GGA-PBEsol predicts that Zn3Te2O in Cmc21, no. 36 (remark: doubtful) has a mean clamped-ion dielectric constant of 9.061, a lattice thermal conductivity (κxx + κyy + κzz)/3 at room temperature of 5.465 W/(m K), an isotropic average of the lattice thermal conductivity tensor at room temperature in the absence of isotopic disorder of 5.623 W/(m K) and a static refractive index n(0) averaged over directions of 3.010.
r2SCAN+D3(BJ) gives ramsdellite TiO2 in Pnma (-1.2% biaxial strain in the (100) plane) a mean clamped-ion dielectric constant of 5.746 and a static refractive index n(0) averaged over directions of 2.397. When unstrained TiO2 (phase not stated) is measured, the refractive index is 2.71 (polymorph). When unstrained TiO2 (rutile, P42/mnm) is measured, the electronic permittivity is 7.37 (weighted mean over directions).
GGA-PBEsol gives B3As2Sb in Imm2, no. 44 a mean clamped-ion dielectric constant of 10.57 and a static refractive index n(0) averaged over directions of 3.251.
GGA-PBEsol gives Zn3Zr2TiN6 in P31m a mean clamped-ion dielectric constant of 9.703, a static refractive index n(0) averaged over directions of 3.115 and a Δn (ne − no) of -0.377.